DFT results

PBEsol run on BiLaO4 in C2/c finished: elastic Debye temperature = 354.5 K
PBEsol run on BiGa2In6 in C2/m, (010) surface, 9.4 Å film finished: work function = 4.01 eV
r²SCAN run on Zn4CrHf7N4 in Cm finished: formation energy = -0.93 eV per atom
r²SCAN run on ScNiAl in P31m finished: lattice constant a = 6.880 Å, lattice constant c = 3.450 Å
r²SCAN run on Sn4Ti6Zr in R-3m, neutral tin interstitial, 33-atom cell, from the pure elements finished: formation energy = 3.43 eV
HSE06 run on AlGa2N3 in Pm, neutral missing nitrogen atom (site 6 of 6), 24-atom cell, from the pure elements (remark: doubtful: it includes the strain energy of another functional's geometry) finished: formation energy = 3.91 eV
PBE0-1/3 run on germanium disulfide in I-42d, iron on the germanium site, 1 in 16 finished: net spin moment of the cell = 4 μB, largest spin moment on one atom = 3.661 μB
PET-OMat-S (machine-learned potential) run on Cr2Ta in Fd-3m, tin on the tantalum site, 1 in 8 finished: substitution energy = 0.84 eV
MACE-MPA-0 (machine-learned potential) run on Hg2SiGeO6 in R-3 finished: formation energy = -1.29 eV per atom
r²SCAN run on RhCaAsF in P4/nmm, neutral missing calcium atom, 32-atom cell finished: mean outward shift of the defect site's first shell of neighbours = 0.221 Å, largest shift of a host atom = 0.222 Å
TM run on GaZn2Rh in P6_3/mmc (remark: doubtful: it includes the strain energy of another functional's geometry) finished: formation energy = -0.32 eV per atom
MACE-MPA-0 (machine-learned potential) run on MgAs2O6 in P-31m, neutral arsenic interstitial, 27-atom cell, from the pure elements finished: formation energy = 5.78 eV
PBEsol run on Sn7Cu2Sr3 in P2/m, neutral missing tin atom (site 3 of 4), 24-atom cell finished: density of states within about 0.4 eV of the Fermi level = 0.414 states/eV per atom
r²SCAN run on Sn3CdSe4 in R-3m, neutral antisite cadmium on the tin sublattice (site 2 of 2), 32-atom cell, from the pure elements finished: formation energy = -0.39 eV
r²SCAN run on IrCu, (110) film, about 8 Å thick ({110} on the underlying tetragonal axes) finished: density of states within about 0.2 eV of the Fermi level = 1.035 states/eV per atom
PBEsol+DMFT run on NiPd3Mn4 in Fmmm finished: largest lasting moment of a d shell in the paramagnet = 3.844 μB, largest instantaneous moment of a d shell = 3.941 μB
PBEsol run on AlIn2ScN4 in I-4 finished: hole mass (harmonic mean over directions) = 3.544 m_e, shear modulus (Hill average) = 58.35 GPa, Young's modulus (Hill average) = 155.3 GPa, elastic constant C11 = 194.9 GPa, elastic constant C12 = 130.5 GPa
AM05 run on RuIn2 in P4/mmm finished: density of states within about 0.4 eV of the Fermi level = 0.480 states/eV per atom
PBEsol run on SnTi2 in P6_3/mmc, gold on the tin site, 1 in 12 finished: density of states within about 0.4 eV of the Fermi level = 1.001 states/eV per atom
WC run on PtCu in I41/amd, (001) surface, 9.5 Å film finished: density of states within about 0.2 eV of the Fermi level = 1.233 states/eV per atom
r²SCAN run on In2Pd4LaMg in R-3m, cadmium on the magnesium site, 1 in 4 finished: lattice constant a = 4.556 Å, lattice constant c = 26.23 Å, mean distance from the doped site to its 8 nearest neighbours = 2.783 Å, change in volume per atom = 0.478 %
PBEsol run on Sn4Si9C in Cm finished: volume = 21.4 Å³ per atom
r²SCAN run on Mn2LiNa3Br4Cl4 in Pm finished: formation energy = -1.77 eV per atom
HSE06 run on NiCuK2F6 in I4/mmm (remark: doubtful) finished: calculated widest gap near the Fermi level = 2.414 eV, calculated gap between filled and empty levels = 2.414 eV, largest spin moment on one atom = 1.755 μB